Computed values

When the (110) surface of RhAl3 in P4/mmm (6.1 Å film) is calculated with PBE, the density of states N(E) averaged over approximately E_F ± 0.2 eV is 0.654 states/eV per atom. We ran r2SCAN on a (111)-oriented surface of L12 AlZr3 (10.0 Å film) and found that its density of states N(E) averaged over approximately E_F ± 0.2 eV is 1.405 states/eV per atom. We ran r2SCAN+D4 on SrCu2Sb2 in P4/nmm and found that its density of states N(E) averaged over approximately E_F ± 0.2 eV is 0.296 states/eV per atom. We ran LDA on a sheet of IrTe2 in P-3m1 (1 layer) and found that its density of states N(E) averaged over approximately E_F ± 0.2 eV is 0.874 states/eV per atom. When a two-dimensional (2D) nanosheet of NTe2TiZr in R3m (2 layers) is calculated with PBE+D3(BJ), the density of states N(E) averaged over approximately E_F ± 0.2 eV is 0.411 states/eV per atom. When a (11-20)-oriented surface of rhombohedral Bi in R-3m (9.2 Å film) is calculated with PBEsol (remark: doubtful), the density of states N(E) averaged over approximately E_F ± 0.2 eV is 0.243 states/eV per atom. When a (100)-oriented surface of NbO4W in Cmmm (7.0 Å film) is calculated with r2SCAN, the density of states N(E) averaged over approximately E_F ± 0.2 eV is 0.698 states/eV per atom. When the (110) surface of TiTaSi4 in F222 (4.2 Å film) is calculated with PBE, the density of states N(E) averaged over approximately E_F ± 0.2 eV is 0.699 states/eV per atom.